DD-RSH-CAM predicts that interstitial Au in rutile MgF2 [P42/mnm] (remark: the guest may have taken a host atom's site) has a nearest-neighbour Au–F distance, charge state +3 of 1.86 Å, a nearest-neighbour Au–F distance, charge state +2 of 1.98 Å and a nearest-neighbour Au–F distance, charge state +1 of 2.16 Å.